PBEsol run on GaAl3N2P2 in Pm finished: bulk modulus K = 127 GPa
BLYP run on BaSc₂O₂ in No. 139 finished: bulk modulus K = 39 GPa